Calculated properties

tetragonal La2O2Se (lanthanum oxyselenide) in I4/mmm was studied in r2SCAN shifted to the HSE06 gap, where its onset of direct absorption at 1 per μm equals 3.57 eV, its computed onset above band gap equals 0.12 eV, its onset of direct absorption at 10 per μm equals 3.81 eV, its direct absorption at 589 nm equals 0.00 per μm and its efficiency of an ideal solar cell 0.5 μm thick by direct absorption equals 0.9 %.
Within r2SCAN+U, trigonal Rb3Na2PuF9 in P-3m1 is found to have an energy above hull of 56 meV/atom and a density of 4.43 g/cm³.
cubic FeN (iron mononitride) in F-43m was studied in HSE06, where its computed least direct gap equals 2.42 eV.
hexagonal Ti4AuC2Bi in P-6m2 was studied in r2SCAN, where its nearest neighbours (Ti–C) equals 2.14 Å, its nearest neighbours (Ti–Au) equals 2.86 Å and its nearest neighbours (Ti–Bi) equals 3.00 Å.
Within r2SCAN+rVV10, RbNaTcCl6 in P-31c is found to have a hole mass (in the ab plane) of 5.7 m_e and a hole mass (along c) of 7.8 m_e.
orthorhombic Cd4TeSe3 in Pmm2 was studied in r2SCAN+rVV10 shifted to the HSE06 gap, where its refractive index at 589 nm (along a) equals 2.73, its refractive index at 589 nm (along b) equals 2.76 and its refractive index at 589 nm (along c) equals 2.76.
Within r2SCAN, orthorhombic Hf3Ga3Al in Cmcm is found to have a resistivity times mean free path along worst axis of 19.0 ×10⁻¹⁶ Ω m².
Within r2SCAN+rVV10, NbV3Te8 in Cm is found to have an elastic constant (C46) of 0.2 GPa.